Task: estimate the r2SCAN meta-GGA result for Ba3W2O9 in R-3c.
Answer: bulk modulus B0 77 GPa

Task: estimate the a hydrogen-like model (on r2SCAN's band mass) result for F incorporated on the O sublattice (F(O)) in YMgAlGeO6 in Ibca (remark: a hydrogen-like estimate).
Answer: HSE06 depth of the defect's deepest level from the nearer band edge 0.00 eV and HSE06 dopant donor ionization energy EC − ED 0.00 eV

Q: What does r2SCAN+rVV10 give for TaNb3Pt4In3Ga in P-42m?
A: The cell volume per atom is 19.5 A^3/atom.

Task: estimate the the study of a defect in HSE06 (with r2SCAN's lattice and size correction) result for Hf incorporated on the Ga sublattice (Hf(Ga)) in Ga3AlP4 in I-42m.
Answer: HSE06 depth of the defect's deepest level from the nearer band edge 0.60 eV and HSE06 depth of the Hf donor level below the CBM 0.60 eV

Task: estimate the r2SCAN meta-GGA result for Mn2Ni3Al5 in C2/m.
Answer: cell volume per atom 12.5 A^3/atom

Task: estimate the r2SCAN+rVV10 result for a neutral O vacancy in Y2Mn3Te3O18 in R-3c.
Answer: change in net magnetic moment per vacancy 0.00 Bohr magnetons

Task: estimate the HSE06 hybrid DFT result for CdPtO3 in R-3.
Answer: cell volume per atom 12.4 A^3/atom

Task: estimate the r2SCAN+rVV10 result for rock-salt silver monofluoride.
Answer: crystal density 7.23 g/cc, formation energy ΔEcp relative to the most competing phases 30 meV atom⁻¹ and cohesive energy per atom 3.17 eV/atom
Experiment gives AgF (Fm-3m) a density of 7.076 g/cm³ (293 K) and a cohesive energy of 136 kcal/mol (six-coordinate structure).

Q: What does r2SCAN meta-GGA give for NaHfTi2N4 in P3m1?
A: The bulk modulus B0 is 169 GPa.

Task: estimate the the study of adsorption in HSE06+D4 (starting from r2SCAN+rVV10's structures) result for HgAl2S4(102) surface in P-42c (slab: large).
Answer: CO adsorption energy (HSE06+D4) -0.87 eV

Q: What does r2SCAN+rVV10 give for TiTaV2O9I in P4/n?
A: The rigidity modulus is 24 GPa and the elastic modulus is 61 GPa.

Task: estimate the r2SCAN meta-GGA result for Sc5Si6 in Cmmm.
Answer: crystal density 3.34 g/cc, formation energy ΔEcp relative to the most competing phases 29 meV atom⁻¹, cohesive energy per atom 5.13 eV/atom and N(EF) 0.37 per eV per atom